First-principles data

According to HSE, the Mg_Ga–Cl_O center in beta-Ga2O3 (space group C2/m) (charge +1, spin 1/2, on the O site with 3 Ga at a mean 1.91 Å and the Ga site with 6 O at a mean 2.00 Å, about C1 symmetry, nucleus: O with 2 Ga at 1.82 Å and 1 Mg at 1.95 Å, 2.82 Å from the atom with the most spin) has a l = 1 component of the spin population in the atom's PAW sphere of 0.029 electrons.
According to r2SCAN ΔSCF on r2SCAN+rVV10 geometries, an O atom (in C9H24N3O3Zr; bonded to H and O) of the adsorbed product of the step O-Zr(NEtMe)3* + O3 → O-Zr(NEtMe)2(NMeCHMe-OOOH)* (earlier: Zr(NEtMe)4 binds at O-H and loses NEtMe as HNEtMe) on α-cristobalite SiO2(101) with 4.9 single silanols per nm² (coverage 0.61 per nm²) (remark: its lab check passed, but had no case like this; the product may have lower forms) has an initial-state component of the O 1s binding energy shift with respect to the substrate line of 1.83 eV.
At the RPBE//rev-vdW-DF2 level, the decomposition of SiHCl3* to SiCl3* + H* over silicon-terminated tetragonal MoSi2(112) with preadsorbed chlorine (8.1 atoms/nm²) (lateral cell area: 1.24 nm²) (remark: the surface itself rearranges; the layer has a lower arrangement that the search missed; the layer rearranges into a higher form than its reference, and a lower one may exist; may include a further rebuilding of the surface; the reactant is unbound in this method, so this means little) shows a forward barrier Ea,fwd, referenced to the adsorbed reactant of 3.35 eV.
According to HSE06 on r2SCAN geometries, O-substituted InN (P63mc, N-site dopant fraction 2.78%, dopant density 8.9×10²⁰ cm⁻³) (neutral dopants arranged periodically, fixed undoped r2SCAN cell, without spin-orbit interaction) (remark: not checked against measurements) has an rms electron–impurity matrix element times supercell volume at momentum transfer 0.55 Å⁻¹, 1.44 eV from the band edge of 41 eV Å³.
According to LAK on r2SCAN geometries, a Ga atom (bonded to 4 O; 3.14 Å from the defect) at an O vacancy with one H 2.5 Å away (charge -1; as H on metal; the missing O was bonded to 1 Ga and 2 Zn; the metals nearest to the vacant site are Ga at 1.6 Å, Zn at 1.7 Å, Zn at 2.2 Å, Ga at 2.9 Å and Ga at 3.3 Å) in amorphous gallium-zinc oxide (1:1 Ga:Zn) (remark: such values missed their lab check; a learned potential made the glass; metals trap two of the electrons) has a ⁷¹Ga C_Q of 19.5 MHz.
According to HSE, the Ta_Zr–Al_Zr center in m-ZrO2 (defect charge +1, electron spin 1/2, point symmetry ~C1) (remark: a lower, rearranged state exists) has a spin population summed over all Al atoms of -0.01 electrons, a spin population summed over all O atoms of 1.03 electrons, a spin population summed over all Ta atoms of 0.00 electrons and a spin population summed over all Zr atoms of -0.03 electrons.
According to HSE06 on r2SCAN geometries, a Ga atom (bonded to 4 O at 1.81 to 1.93 Å) in amorphous indium-gallium oxide (1:5 In:Ga) (quenched sample no. 3, free of defects) (remark: such values missed their lab check; a learned potential made the glass) has a ⁷¹Ga C_Q of -24.9 MHz.
According to PW6B95-D3(BJ)//ωB97X-D3(BJ), the gas-phase abstraction Cu(P(CH3)3)Cp + CH3 → Cu(P(CH2)(CH3)2)Cp + CH4 (remark: the same calculation in ωB97M-V missed its lab check on activation energies) has an activation enthalpy at 298 K relative to the separated reactants on the doublet surface of 39.1 kJ mol⁻¹.